Within DFT (r2SCAN), MgIr2Sn (Fm-3m) is found to have a number of 5d electrons per iridium atom in filled states of 8.4, a centroid of the occupied Ir 5d PDOS (EF = 0) of -3.42 eV, a number of 5s electrons per tin atom in filled states of 1.3, a centroid of the occupied Sn 5s PDOS (EF = 0) of -9.67 eV, a number of 5p electrons per tin atom in filled states of 2.9 and a centroid of the occupied Sn 5p PDOS (EF = 0) of -5.35 eV.
Sc3MgC (P63/mmc) was studied in DFT (r2SCAN), where its number of 3d electrons per scandium atom in filled states equals 1.8, its centroid of the occupied Sc 3d PDOS (EF = 0) equals -1.62 eV, its number of 2p electrons per carbon atom in filled states equals 3.5 and its centroid of the occupied C 2p PDOS (EF = 0) equals -2.72 eV.
Within DFT (r2SCAN), TeSe2O6 (P21/c) is found to have a number of 2p electrons per oxygen atom in filled states of 4.7 and a centroid of the occupied O 2p PDOS (E_VBM = 0) of -3.87 eV.
Within r²SCAN+rVV10, Tl3Sc2SbSe6 (C2/m) is found to have a number of 5p electrons per antimony atom in filled states of 2.4, a number of 4p electrons per selenium atom in filled states of 4.6 and a centroid of the occupied Se 4p PDOS (E_VBM = 0) of -2.97 eV.
BaLa2O4 (Fd-3m) was studied in DFT (r2SCAN), where its number of 5p electrons per barium atom in filled states equals 5.9, its centroid of the occupied Ba 5p PDOS (E_VBM = 0) equals -10.51 eV, its number of 5d electrons per lanthanum atom in filled states equals 1.2, its centroid of the occupied La 5d PDOS (E_VBM = 0) equals -1.42 eV, its number of 4f electrons per lanthanum atom in filled states equals 0.2 and its centroid of the occupied La 4f PDOS (E_VBM = 0) equals -0.58 eV.
Within DFT (r2SCAN), BaAu2GaSn (P4/nmm) is found to have a number of 4p electrons per gallium atom in filled states of 2.4, a centroid of the occupied Ga 4p PDOS (EF = 0) of -2.83 eV, a number of 5s electrons per tin atom in filled states of 1.7, a centroid of the occupied Sn 5s PDOS (EF = 0) of -7.29 eV, a number of 5p electrons per tin atom in filled states of 3.2 and a centroid of the occupied Sn 5p PDOS (EF = 0) of -2.70 eV.
Within DFT (r2SCAN), La8RhIn3 (P63mc) is found to have a number of 5s electrons per indium atom in filled states of 1.2, a centroid of the occupied In 5s PDOS (EF = 0) of -5.39 eV, a number of 5p electrons per indium atom in filled states of 2.2 and a centroid of the occupied In 5p PDOS (EF = 0) of -1.38 eV.
Within DFT (r2SCAN), ScHf3Zr2N6 (C2/m) is found to have a number of 3d electrons per scandium atom in filled states of 1.6, a centroid of the occupied Sc 3d PDOS (EF = 0) of -4.25 eV, a number of 5d electrons per hafnium atom in filled states of 2.3, a centroid of the occupied Hf 5d PDOS (EF = 0) of -4.92 eV, a number of 4d electrons per zirconium atom in filled states of 2.5 and a centroid of the occupied Zr 4d PDOS (EF = 0) of -4.09 eV.